Computed values

Compound; Symmetry; Case; Method; Remark; Result
Ta₅Nb₂; R3̄m; at the lattice parameters of Nb₂W₅; r2SCAN; -; "mean nearest-neighbor separation 2.759 Å; average nearest-neighbor distance at the 8-coordinate Ta site 2.777 Å"
Zn₄Hg₃Te₇; R3m; (0001)-plane biaxial strain: -4.5%, cell clamped out of plane; r2SCAN; -; "mean nearest-neighbor separation 2.627 Å; distance from tellurium to the closest atom in its first coordination shell 2.576 Å; distance from Te to its farthest first-shell neighbor 2.747 Å"
C₁₂H₁₂Br₄CuN₂; P1̄; (100)-plane biaxial strain: +1.6%, cell clamped out of plane; r2SCAN+D3(BJ); -; "mean nearest-neighbor separation 1.315 Å; distance from copper to the closest atom in its first coordination shell 2.425 Å; distance from Cu to its farthest first-shell neighbor 2.460 Å"
Co₂YP₂; P4/nmm; at the lattice parameters of YRh₂P₂; r2SCAN; -; "mean nearest-neighbor separation 2.485 Å; d_avg (Co site to first-shell neighbours) 2.355 Å"
ZrSc₂Cd; P4/mmm; (001)-plane biaxial strain: +2.25%, cell clamped out of plane; r2SCAN; -; "mean nearest-neighbor separation 3.159 Å; distance from zirconium to the closest atom in its first coordination shell 3.233 Å; distance from Zr to its farthest first-shell neighbor 3.372 Å"
In₄Se₃ (tetraindium triselenide); Pnnm; +1.8% [010]/[001] shear strain; HSE06; -; "mean nearest-neighbor separation 2.714 Å; distance from indium to the closest atom in its first coordination shell 2.639 Å; distance from In to its farthest first-shell neighbor 3.578 Å"
Sn₃S₄Se₂; -; 2D slab, isotropic in-plane strain of +1.5%; r2SCAN; -; "mean nearest-neighbor separation 2.613 Å; thickness excluding van der Waals radii 3.201 Å; distance from tin to the closest atom in its first coordination shell 2.573 Å; distance from Sn to its farthest first-shell neighbor 2.720 Å"
Co₂Fe₂Mn; Fmm2; +3.38% [010]/[001] shear strain; PBEsol; -; "mean nearest-neighbor separation 2.414 Å; distance from manganese to the closest atom in its first coordination shell 2.416 Å; distance from Mn to its farthest first-shell neighbor 2.422 Å"
C₄H₄AlI₃N₂; P1̄; at the lattice parameters of C₄H₄GaI₃N₂; r2SCAN+D3(BJ); -; "mean nearest-neighbor separation 1.489 Å; d_avg (Al site to first-shell neighbours) 1.972 Å"
VO₂ (vanadium dioxide); Cmcm; (001)-plane biaxial strain: +2.25%, cell clamped out of plane; r2SCAN; doubtful: the run may have ended in a false, metastable or unconverged electronic or spin state; "mean nearest-neighbor separation 1.771 Å; distance from vanadium to the closest atom in its first coordination shell 1.678 Å; distance from V to its farthest first-shell neighbor 2.045 Å"
In₄BP₅; R3m; at the lattice parameters of Ga₄BP₅; r2SCAN; -; "mean nearest-neighbor separation 2.225 Å; average nearest-neighbor distance at the 4-coordinate In site 2.346 Å"
YPd6Sb; P4/mmm; +2.4% uniaxial strain along [001], other dimensions held; r2SCAN; -; "mean nearest-neighbor separation 2.842 Å; distance from yttrium to the closest atom in its first coordination shell 2.855 Å; distance from Y to its farthest first-shell neighbor 2.924 Å"
InLi₆Ba₂; P3̄m1; uniaxial strain ∥ [0001]: +3%; r2SCAN; doubtful: the k-mesh, or the interpolation on it, may be too coarse; "mean nearest-neighbor separation 3.170 Å; distance from lithium to the closest atom in its first coordination shell 3.045 Å"
HfNb₃O₈; Pmmm; at the lattice parameters of Nb₃VO₈; r2SCAN; -; "mean nearest-neighbor separation 1.998 Å; average nearest-neighbor distance at the 6-coordinate Hf site 2.033 Å"
ScICl; P1; +1.5% biaxial strain in the (001) plane, other dimensions held; r2SCAN+D3(BJ); -; "mean nearest-neighbor separation 2.693 Å; distance from chlorine to the closest atom in its first coordination shell 2.550 Å; distance from Cl to its farthest first-shell neighbor 2.854 Å"
Ti4CoAl3; Cm; +1% biaxial strain in the (001) plane, other dimensions held; r2SCAN; -; "mean nearest-neighbor separation 2.626 Å; distance from aluminum to the closest atom in its first coordination shell 2.564 Å; distance from Al to its farthest first-shell neighbor 3.251 Å"
InIr₂Y; P6₃/mmc; at the lattice parameters of YNi₂In; r2SCAN; -; "mean nearest-neighbor separation 2.662 Å; average nearest-neighbor distance at the 11-coordinate Ir site 2.831 Å"
beta-Si3N4; P63/m; -2.4% uniaxial strain along [0001], other dimensions held; PBEsol; -; "mean nearest-neighbor separation 1.721 Å; distance from nitrogen to the closest atom in its first coordination shell 1.720 Å; distance from N to its farthest first-shell neighbor 1.733 Å"
Pd8TeS; P-4; +4.5% shear strain between [110] and [001]; r2SCAN; -; "mean nearest-neighbor separation 2.427 Å; distance from palladium to the closest atom in its first coordination shell 2.368 Å; distance from Pd to its farthest first-shell neighbor 2.572 Å"
Mn₃AsCl₂Br; Pm; (010)-plane biaxial strain: -1.5%, cell clamped out of plane; PBEsol; -; "mean nearest-neighbor separation 2.415 Å; distance from arsenic to the closest atom in its first coordination shell 2.438 Å; distance from As to its farthest first-shell neighbor 2.461 Å"
RuIr4Ni; Amm2; on the lattice of RuCo4Ni; PBEsol; -; "mean nearest-neighbor separation 2.454 Å; average nearest-neighbor distance at the 12-coordinate Ir site 2.490 Å"
NaNCO; R3m; +2.4% biaxial strain in the (0001) plane, other dimensions held; PBEsol; -; "mean nearest-neighbor separation 1.520 Å; distance from sodium to the closest atom in its first coordination shell 2.464 Å; distance from Na to its farthest first-shell neighbor 2.539 Å"
NiBaGe₂; Cmcm; at the lattice parameters of CaNiGe₂; r2SCAN; -; "mean nearest-neighbor separation 2.552 Å; average nearest-neighbor distance at the 15-coordinate Ba site 3.212 Å"
Al₆CoFeCr₄; Amm2; at the lattice parameters of FeRu₄CoAl₆; PBEsol; -; "mean nearest-neighbor separation 2.523 Å; d_avg (Cr site to first-shell neighbours) 2.692 Å"
SiSb₄Se₇; P3̄m1; at the lattice parameters of SiSb₄Te₇; r2SCAN+rVV10; -; "mean nearest-neighbor separation 2.868 Å; d_avg (Se site to first-shell neighbours) 2.936 Å"
Cd₄Rb₃CsO₂S₄; P1; at the lattice parameters of CsRb₃Cd₄O₂Se₄; r2SCAN; -; "mean nearest-neighbor separation 2.530 Å; average nearest-neighbor distance at the 3-coordinate S site 2.637 Å"
Ag2SiS3; P21/c; +3% uniaxial strain along [010], other dimensions held; r2SCAN; -; "mean nearest-neighbor separation 2.268 Å; distance from silicon to the closest atom in its first coordination shell 2.098 Å; distance from Si to its farthest first-shell neighbor 2.185 Å"
Ge₂Bi₂S₅; -; 2D slab, at the lattice parameters of Ge₂Bi₂Se₅; HSE06; -; "mean nearest-neighbor separation 2.752 Å; thickness excluding van der Waals radii 12.42 Å; d_avg (S site to first-shell neighbours) 2.819 Å"
AlSiSb; P3m1; (112̄0)-plane biaxial strain: +3%, cell clamped out of plane; r2SCAN; -; "mean nearest-neighbor separation 2.594 Å; distance from silicon to the closest atom in its first coordination shell 2.529 Å; distance from Si to its farthest first-shell neighbor 2.668 Å"
PbSrGeSe₄; Ama2; +1.2% [100]/[010] shear strain; r2SCAN; -; "mean nearest-neighbor separation 2.547 Å; distance from selenium to the closest atom in its first coordination shell 2.364 Å; distance from Se to its farthest first-shell neighbor 2.377 Å"
InAuS₂; P4₂/m; (001)-plane biaxial strain: +1%, cell clamped out of plane; HSE06; -; "mean nearest-neighbor separation 2.351 Å; distance from sulfur to the closest atom in its first coordination shell 2.299 Å; distance from S to its farthest first-shell neighbor 2.505 Å"
CdHg₂SeTe₂; P3m1; at the lattice parameters of Hg₂ZnSeTe₂; r2SCAN; -; "mean nearest-neighbor separation 2.705 Å; average nearest-neighbor distance at the 4-coordinate Cd site 2.692 Å"